Computed values

Heusler Ru2TiSn (Fm-3m) / HSE06 hybrid DFT / calculated Eg (direct) 0.72 eV
CoSI (F-43m) / HSE06 hybrid DFT / calculated Eg (direct) 1.91 eV
Cs3MgH5 (I4/mcm) / HSE06 hybrid DFT / calculated Eg (direct) 3.54 eV
MnNbSbO6 (P-421m) / r²SCAN+U / calculated Eg (direct) 1.29 eV
SrLaF5 (P4/mmm) / HSE06 hybrid DFT / calculated Eg (direct) 7.80 eV
Ag3CoF6 (C2/m) / r²SCAN+U / calculated Eg (direct) 1.27 eV
Rb3PtH5 (P4/mbm) / HSE06 hybrid DFT / calculated Eg (direct) 4.20 eV
KCuAsO4 (I-4) / HSE06 hybrid DFT / calculated Eg (direct) 3.67 eV / density 3.70 g/cm^3
9R-barium manganese trioxide / r²SCAN+U / calculated Eg (direct) 2.40 eV
Cs4Sn5 (I4) / HSE06 hybrid DFT / calculated Eg (direct) 1.03 eV
NaMnP (P4/nmm) / r²SCAN+rVV10 / calculated Eg (direct) 1.29 eV
KLa2CuTe6 (C2/c) / HSE06 hybrid DFT / calculated Eg (direct) 0.36 eV
palmierite-type Ba3Nb2O8 (R-3m) / HSE06 hybrid DFT / calculated Eg (direct) 6.23 eV / density 5.30 g/cm^3 / ΔE vs. competing phases 8 meV atom⁻¹
CsInH2 (Cmcm) / HSE06 hybrid DFT / calculated Eg (direct) 1.45 eV
KLiSi2O5 (P2_1) / HSE06 hybrid DFT / calculated Eg (direct) 6.72 eV
elpasolite (dipotassium sodium aluminum hexafluoride) / PBE0 / calculated Eg (direct) 10.06 eV / density 2.96 g/cm^3 / ΔE vs. competing phases -36 meV atom⁻¹; vs expt.: density = 2.99 g/cm³ (elpasolite, measured specific gravity)